formula, space group, case, functional, mean radial displacement of the defect's first coordination shell (positive outward) [angstrom], maximum change in position of a host atom [angstrom]
lithium hexafluoroferrate(III), P-31m, "neutral vacant fluorine site, 30-atom supercell", DFT-LDA, 0.198, 0.349
Co2PtPd, Cmmm, "neutral palladium-on-platinum antisite, 32-atom supercell", DFT (PBE), 0.002, 0.011
L11 NiCu, R-3m, "neutral nickel-on-copper antisite, 32-atom supercell", DFT (PBEsol), -0.010, 0.017
Mo4S5Se3, Pm, "neutral Se-on-S antisite (site 1 of 5), 24-atom cell", PBE+D3(BJ), 0.025, 0.027